Pm(0001) on Pr2O2Te(101)
functional: r2SCAN+rVV10
remark: this method failed a lab check: work of separation
ideal work of separation: 1.52 J/m²

hexagonal C(0001)/Rb2S(111) contact
functional: r2SCAN+rVV10 with HSE06 band edges
remark: this method failed a lab check: a barrier's change between two metals on one substrate
φBn: 2.45 eV
φBp: 0.513 eV

WSe2(0001) on Ca2SnO4(010)
functional: r2SCAN+rVV10
ideal work of separation: 0.513 J/m²
shortest film–substrate distance: 3.21 angstrom
interface dipole (ID): 0.494 eV

NbP(001)/AgInSe2(110) contact
functional: r2SCAN+rVV10 with HSE06 band edges
remark: this method failed a lab check: a barrier's change between two metals on one substrate
φBn: -0.0682 eV
φBp: 0.951 eV

Ta(110)/TiO2(101) [I4_1/amd] contact
functional: r2SCAN+rVV10 with HSE06 band edges
remark: this method failed a lab check: a barrier's change between two metals on one substrate
φBn: 0.144 eV
φBp: 3.45 eV

rhombohedral Ga2O3(0001)/Ge2Sb2Te5(0001) heterojunction
functional: r2SCAN+rVV10 with HSE06 band edges
valence band offset (Ga2O3 relative to Ge2Sb2Te5): -2.14 eV
conduction band offset (Ga2O3 relative to Ge2Sb2Te5): 2.16 eV

Fm-3m BaF2(110) on P63/m Ba4Ta2O9(0001)
functional: r2SCAN+rVV10 with HSE06 band edges
valence band offset (BaF2 relative to Ba4Ta2O9): -3.01 eV
conduction band offset (BaF2 relative to Ba4Ta2O9): 0.228 eV

InxGa1−xAs (x = 0.625)/In0.4375Al0.5625As0.6875Sb0.3125 grown on InAs0.5625P0.4375(001)
functional: HSE06 + spin-orbit coupling
conduction band offset (In0.4375Al0.5625As0.6875Sb0.3125 relative to In0.625Ga0.375As): 0.785 eV
valence band offset (In0.625Ga0.375As relative to In0.4375Al0.5625As0.6875Sb0.3125): -0.00903 eV
calculated Eg(In0.625Ga0.375As): 0.390 eV
calculated Eg(In0.4375Al0.5625As0.6875Sb0.3125): 1.17 eV